| Compound | Symmetry | System | Theory | Remark | Result |
|---|---|---|---|---|---|
| ScAuGe (scandium gold germanide) | P63mc, hexagonal | - | PBEsol | - | ħω_p (directional average) 1.516 eV; unscreened plasma energy in the basal plane 1.657 eV; c-axis Drude plasma frequency 1.182 eV; direction-averaged resistivity scaling figure of merit (ρ0λ) 72.01 10⁻¹⁶ Ω m²; ρλ figure of merit for basal-plane transport 73.96 10⁻¹⁶ Ω m²; ρλ along the c-axis 68.41 10⁻¹⁶ Ω m² |
| intermetallic AgCuPt | F-43m, cubic | - | PBEsol | - | ħω_p (directional average) 2.824 eV; direction-averaged resistivity scaling figure of merit (ρ0λ) 22.77 10⁻¹⁶ Ω m²; Poisson's ratio νH in the Hill approximation 0.409; aggregate compressional wave velocity VP 3.839 km s⁻¹; isotropic aggregate VS 1.508 km s⁻¹; elastic-constant Debye temperature TD 201.2 K |
| D022 NbPd3 | I4/mmm | - | PBEsol | doubtful: the differences between the cells may be largely numerical noise or rounding | ħω_p (directional average) 4.466 eV; direction-averaged resistivity scaling figure of merit (ρ0λ) 13.20 10⁻¹⁶ Ω m² |
| L12 YIn3 | - | cell parameters taken from YSn3 | PBEsol | - | ħω_p (directional average) 6.295 eV; direction-averaged resistivity scaling figure of merit (ρ0λ) 11.04 10⁻¹⁶ Ω m²; Poisson's ratio νH in the Hill approximation 0.287; aggregate compressional wave velocity VP 3.362 km s⁻¹; isotropic aggregate VS 1.837 km s⁻¹; elastic-constant Debye temperature TD 208.4 K |